First-principles data

r2SCAN meta-GGA predicts that Zr₇Zn in P4/mmm (remark: metallic, and in good metals electrons carry most of the heat) has a Pugh ratio (K/G) of 2.50, a P-wave velocity VP of 4.59 km s⁻¹, a vt of 2.35 km s⁻¹, a mean acoustic wave velocity of 2.63 km s⁻¹, a Debye temp. of 279 K and a minimum phonon thermal conductivity of 0.66 W/m·K. r2SCAN meta-GGA gives MgCr₃Pd₁₂ in P4/mmm an average Mg Bader charge of 1.62 e, an average Cr Bader charge of 1.03 e and an average Pd Bader charge of -0.39 e. r2SCAN meta-GGA gives Tm₂O₂(CN₂) in P-3m1 a Pugh ratio (K/G) of 4.80, a P-wave velocity VP of 4.97 km s⁻¹, a vt of 2.01 km s⁻¹, a mean acoustic wave velocity of 2.27 km s⁻¹, a Debye temp. of 286 K and a minimum phonon thermal conductivity of 0.90 W/m·K. r2SCAN meta-GGA predicts that KNa2Cl3 in P-3m1 has a Na–Cl nearest-neighbor distance of 2.84 angstrom and a K–Cl nearest-neighbor distance of 3.08 angstrom.